Calculated properties

When tetragonal NbSr₂O₄ in No. 123 is calculated with r²SCAN, the net moment is 0.00 μB per atom.

When cubic IrBaNaH₆ in No. 216 is calculated with r²SCAN, the net moment is 0.00 μB per atom.

We ran r²SCAN on hexagonal Ga₄YbLi in No. 187 and found that its net moment is 0.00 μB per atom.

We ran r²SCAN on trigonal Y₅Sr₂As₄ in No. 164 and found that its net moment is 0.02 μB per atom.

We ran GGA-PBEsol on cubic Tl₃Sr in No. 221 and found that its net moment is 0.00 μB per atom.

When triclinic GaHgF₄ in No. 2 is calculated with r²SCAN, the net moment is 0.00 μB per atom.

When CaPb2PdO6 in Cmmm is calculated with r²SCAN, the net moment is 0.00 μB per atom.

We ran r²SCAN+D4 on monoclinic NbCu₂OCl₄ in No. 12 and found that its net moment is 0.00 μB per atom.

We ran optB86b-vdW on tetragonal CdI₂ in No. 137 and found that its net moment is 0.00 μB per atom.

We ran r²SCAN on rhombohedral NiLiSb in No. 166 and found that its net moment is 0.00 μB per atom.

We ran r²SCAN on zinc-blende HgTe and found that its net moment is 0.00 μB per atom.

We ran r²SCAN on Na3Cu3O2S in R-3m and found that its net moment is 0.00 μB per atom.